Simulation summary

Formula & Symmetry & Theory & Result \\
\hline
WCo2RuP4 & P-6m2 & r²SCAN & electrons per atom (filled shells, P 3p) 3.5; band centre from the Fermi level (filled shells, P 3p) -5.27 eV \\
ordered VBr₀.₅Cl₁.₅ & C2/m & r2SCAN+U+rVV10 & electrons per atom (filled shells, V 3d) 3.7; band centre from the valence band top (filled shells, V 3d) -1.02 eV; electrons per atom (filled shells, Br 4p) 5.4; band centre from the valence band top (filled shells, Br 4p) -3.35 eV; electrons per atom (filled shells, Cl 3p) 5.5; band centre from the valence band top (filled shells, Cl 3p) -4.06 eV \\